DFT results

CoVSb [F-43m, cubic], W incorporated on the vanadium sublattice, on 1 of 8 sublattice sites by SCAN => N(E) within ~0.4 eV of EF 0.787 states/eV per atom, electron spin polarization in an energy window around EF 92.24 %, cell spin magnetic moment 9.027 μ_B, highest spin magnetic moment among all atomic sites 1.815 μ_B
AlCuNi [P3m1, trigonal], Ge incorporated on the Al sublattice, 25% Ge substitution by PBEsol => N(E) within ~0.4 eV of EF 0.580 states/eV per atom
epsilon-SnAg3, Zn incorporated on the Ag sublattice (site 1 of 2), 4.17% Zn substitution by PBE (remark: doubtful: the k-mesh, or the interpolation on it, may be too coarse) => N(E) within ~0.4 eV of EF 0.270 states/eV per atom
L11 PtCo, Zn incorporated on the Co sublattice, 12.5% Zn substitution by PBEsol => N(E) within ~0.4 eV of EF 1.123 states/eV per atom, electron spin polarization in an energy window around EF -59.57 %, cell spin magnetic moment 14.01 μ_B, highest spin magnetic moment among all atomic sites 1.841 μ_B